CoMo$_{3}$Pt$_{2}$Si$_{3}$ (P3m1) was studied in PET-OMat-S (machine-learned potential), where its C$_{44}$ equals 38.58 GPa.
Within PET-OMat-S (machine-learned potential), Ge$_{3}$NbTa$_{2}$ (P$\bar{3}$m1) is found to have a C$_{44}$ of 93.24 GPa, a Poisson's ratio ν$_{H}$ in the Hill approximation of 0.366, a polycrystalline longitudinal sound velocity of 4.399 km s⁻¹, a polycrystalline shear wave velocity of 2.021 km s⁻¹ and a Debye characteristic temperature from elastic data of 257.2 K.
Within PET-OMat-S (machine-learned potential), CrMnPGe (P3m1) (remark: not the ground state) is found to have a C$_{44}$ of 156.0 GPa, a Poisson's ratio ν$_{H}$ in the Hill approximation of 0.212, a polycrystalline longitudinal sound velocity of 5.740 km s⁻¹, a polycrystalline shear wave velocity of 3.472 km s⁻¹ and a Debye characteristic temperature from elastic data of 485.9 K.
AgAuSc$_{2}$ (Fm$\bar{3}$m) was studied in PBEsol, where its C$_{44}$ equals 52.88 GPa, its Poisson's ratio ν$_{H}$ in the Hill approximation equals 0.340, its polycrystalline longitudinal sound velocity equals 4.250 km s⁻¹, its polycrystalline shear wave velocity equals 2.094 km s⁻¹ and its Debye characteristic temperature from elastic data equals 261.9 K.
Y2Hf3C4P (R3m) was studied in PET-MAD-S 1.6 (machine-learned potential), where its C$_{44}$ equals 124.7 GPa.
C$_{6}$Nb$_{2}$Si$_{3}$Ta (P3m1) was studied in PET-MAD-S 1.6 (machine-learned potential), where its C$_{44}$ equals 87.95 GPa, its Poisson's ratio ν$_{H}$ in the Hill approximation equals 0.267, its polycrystalline longitudinal sound velocity equals 7.800 km s⁻¹, its polycrystalline shear wave velocity equals 4.400 km s⁻¹ and its Debye characteristic temperature from elastic data equals 631.9 K.
ScInN2 (P4/mmm) was studied in MACE-MPA-0 (machine-learned potential), where its C$_{44}$ equals 119.7 GPa, its Poisson's ratio ν$_{H}$ in the Hill approximation equals 0.237, its polycrystalline longitudinal sound velocity equals 7.251 km s⁻¹, its polycrystalline shear wave velocity equals 4.258 km s⁻¹ and its Debye characteristic temperature from elastic data equals 609.5 K.
Within SevenNet-0 (machine-learned potential), OP$_{2}$Sr$_{4}$ (I4/mmm) (on the lattice of Sr4As2O) is found to have a C$_{44}$ of 11.83 GPa, a Poisson's ratio ν$_{H}$ in the Hill approximation of 0.301, a polycrystalline longitudinal sound velocity of 4.166 km s⁻¹, a polycrystalline shear wave velocity of 2.222 km s⁻¹ and a Debye characteristic temperature from elastic data of 243.3 K.
2H-indium(III) arsenide was studied in PET-OMat-S+D3(BJ) (machine-learned potential), where its C$_{44}$ equals 20.99 GPa, its Poisson's ratio ν$_{H}$ in the Hill approximation equals 0.298, its calculated Vickers hardness (empirical relation) equals 3.718 GPa, its polycrystalline longitudinal sound velocity equals 3.941 km s⁻¹, its polycrystalline shear wave velocity equals 2.115 km s⁻¹ and its Debye characteristic temperature from elastic data equals 229.9 K. Experiment gives InAs (F-43m) a Poisson's ratio of 0.28 (polycrystal), a Knoop hardness of 390 kgf/mm², a longitudinal speed of sound of 4.35 km/s and a transverse speed of sound of 2.35 km/s. Experiment gives InAs (zincblende, F-43m) a Debye temperature of 251 K (calorimetric, low-temperature limit).
CdLi$_{2}$S$_{4}$Si (I$\bar{4}$) was studied in MACE-MPA-0 (machine-learned potential), where its C$_{44}$ equals 25.55 GPa.
Within PBE+D3(BJ), Ca$_{2}$InLi (Fm$\bar{3}$m) is found to have a C$_{44}$ of 32.77 GPa, a Poisson's ratio ν$_{H}$ in the Hill approximation of 0.214, a polycrystalline longitudinal sound velocity of 4.401 km s⁻¹, a polycrystalline shear wave velocity of 2.656 km s⁻¹ and a Debye characteristic temperature from elastic data of 290.0 K.
Within PET-OMat-S (machine-learned potential), FeMnPt$_{6}$ (P4/mmm) is found to have a C$_{44}$ of 101.8 GPa, a Poisson's ratio ν$_{H}$ in the Hill approximation of 0.324, a polycrystalline longitudinal sound velocity of 4.098 km s⁻¹, a polycrystalline shear wave velocity of 2.092 km s⁻¹ and a Debye characteristic temperature from elastic data of 282.8 K.
CdHfIn$_{2}$O$_{6}$ (P$\bar{6}$m2) was studied in SevenNet-l3i5 (machine-learned potential), where its C$_{44}$ equals 38.25 GPa.
Within Stillinger-Weber (force field), Hg5SeTe4 (R3m) is found to have a C$_{44}$ of 13.57 GPa.
Within MACE-MPA-0 (machine-learned potential), CoCuIn (P3m1) is found to have a C$_{44}$ of 37.08 GPa and a maximum zone-centre vibrational frequency of the computational cell of 217.0 1/cm.
C$_{2}$In$_{2}$Ti$_{3}$Zr$_{3}$ (P$\bar{4}$m2) was studied in SevenNet-l3i5 (machine-learned potential), where its C$_{44}$ equals 40.41 GPa.
Within GFN1-xTB (tight binding), AgS$_{3}$W$_{3}$ (P6$_{3}$/m) is found to have a C$_{44}$ of 16.01 GPa, a Poisson's ratio ν$_{H}$ in the Hill approximation of 0.376, a polycrystalline longitudinal sound velocity of 3.659 km s⁻¹, a polycrystalline shear wave velocity of 1.632 km s⁻¹ and a Debye characteristic temperature from elastic data of 213.4 K.
C$_{7}$Sn (P3m1) was studied in GFN1-xTB (tight binding) (remark: doubtful: the cell is unstable against strain in DFT), where its C$_{44}$ equals 52.01 GPa.
InGaAl2O6 (R3) was studied in SevenNet-l3i5 (machine-learned potential), where its C$_{44}$ equals 77.10 GPa, its Poisson's ratio ν$_{H}$ in the Hill approximation equals 0.296, its polycrystalline longitudinal sound velocity equals 7.575 km s⁻¹, its polycrystalline shear wave velocity equals 4.078 km s⁻¹ and its Debye characteristic temperature from elastic data equals 627.0 K.
Within PBEsol, Ru (Fm-3m) is found to have a C$_{44}$ of 276.0 GPa, a Poisson's ratio ν$_{H}$ in the Hill approximation of 0.248, a polycrystalline longitudinal sound velocity of 7.019 km s⁻¹, a polycrystalline shear wave velocity of 4.063 km s⁻¹ and a Debye characteristic temperature from elastic data of 565.8 K. Measurements on Ru (A3, P63/mmc) find a Debye temperature of 580 K. Measurements on Ru (hcp, P63/mmc) find a Poisson's ratio of 0.25, a longitudinal speed of sound of 6530 m/s (293 K) and a transverse speed of sound of 3740 m/s, or 3.74 km/s.
Within PBE, LiMgPd$_{2}$ (Fm$\bar{3}$m) is found to have a C$_{44}$ of 49.62 GPa, a Poisson's ratio ν$_{H}$ in the Hill approximation of 0.320, a polycrystalline longitudinal sound velocity of 4.383 km s⁻¹, a polycrystalline shear wave velocity of 2.254 km s⁻¹ and a Debye characteristic temperature from elastic data of 305.8 K.
Within PET-OMat-S (machine-learned potential), InBAs2 (P-4m2) is found to have a C$_{44}$ of 43.01 GPa, a Poisson's ratio ν$_{H}$ in the Hill approximation of 0.298, a calculated Vickers hardness (empirical relation) of 5.227 GPa, a polycrystalline longitudinal sound velocity of 4.689 km s⁻¹, a polycrystalline shear wave velocity of 2.514 km s⁻¹ and a Debye characteristic temperature from elastic data of 303.6 K.
Within PBEsol, Hg3S2Se (I-4m2) (remark: doubtful) is found to have a C$_{44}$ of 21.53 GPa, a Poisson's ratio ν$_{H}$ in the Hill approximation of 0.384, a polycrystalline longitudinal sound velocity of 3.134 km s⁻¹, a polycrystalline shear wave velocity of 1.360 km s⁻¹ and a Debye characteristic temperature from elastic data of 153.1 K.
Within PET-OMat-S (machine-learned potential), BLi$_{6}$Si$_{2}$ (P$\bar{6}$2m) is found to have a C$_{44}$ of 5.83 GPa and a Poisson's ratio ν$_{H}$ in the Hill approximation of 0.287.